At the r2SCAN0 level, Cd2GaBiO6 [R3] shows a computed minimum direct band gap of 2.508 eV.

According to GW (G0W0 from PBE), GeSiO<sub>4</sub> [I4<sub>1</sub>md] (-3% biaxial strain in the (001) plane) has a computed minimum direct band gap of 6.181 eV.

According to DD-r2SCANH, LiCuPb2Cl6 [R3] has a computed minimum direct band gap of 4.662 eV and a median optical transition energy of 8.896 eV.

According to TPSSh, YAgSe2 [C2/m] (+3% biaxial strain in the (100) plane) has a computed minimum direct band gap of 2.559 eV.

At the HSE06 hybrid DFT level, GeTiO<sub>3</sub> [P4mm] shows a computed minimum direct band gap of 4.083 eV and a hole effective mass (harmonic mean over directions) of 0.664 m₀.

At the DSH level, InBiSe<sub>2</sub> [R3m] (remark: doubtful: the k-points may have missed a band edge, or a crossing of bands) shows a computed minimum direct band gap of 0.597 eV.

At the OFR2 level, CH4N2Se [Pnma] (on the lattice of CH4N2S) shows a computed minimum direct band gap of 3.067 eV.

According to r2SCAN meta-GGA, LaGaO<sub>3</sub> [Pm-3m] has a computed minimum direct band gap of 4.125 eV. In the lab, LaGaO3 (orthorhombic perovskite, Pnma) shows a band gap of 4.4 eV.

At the DFT-LDA level, In<sub>2</sub>AlN<sub>3</sub> [P3m1] (+1.5% uniaxial strain along [0001], other dimensions held) shows a computed minimum direct band gap of 0.232 eV.

According to HSE06 hybrid DFT, Cs<sub>4</sub>Ca<sub>2</sub>Cl<sub>4</sub>IBr<sub>3</sub> [Amm2] (+0.5% uniaxial strain along [010]) has a computed minimum direct band gap of 5.451 eV, a ΔE vs. the undeformed cell of 0.056 meV atom⁻¹ and a uniaxial stress σ (positive in tension) of 0.132 GPa.

According to HSE06 hybrid DFT, CaK<sub>2</sub>Se<sub>2</sub> [P-3m1] has a computed minimum direct band gap of 3.079 eV and a hole effective mass (harmonic mean over directions) of 2.346 m₀.

At the DD-r2SCANH level, Li<sub>7</sub>TaO<sub>6</sub> [R3] (+1% biaxial strain in the (10-10) plane, other dimensions held) shows a computed minimum direct band gap of 7.764 eV.

At the HSE06 hybrid DFT level, PbGe2SeTe2 [I4/mmm] shows a computed minimum direct band gap of 0.832 eV.

At the HSE06 hybrid DFT level, Tl<sub>2</sub>VSCl<sub>5</sub> [I4mm] shows a computed minimum direct band gap of 2.102 eV.

At the DD-r2SCANH level, LaF<sub>2</sub>I [R-3m] (+3% biaxial strain in the (0001) plane) shows a computed minimum direct band gap of 6.042 eV.

At the r2SCANh level, CS<sub>14</sub> [R-3m] (at 2 GPa) shows a computed minimum direct band gap of 3.358 eV.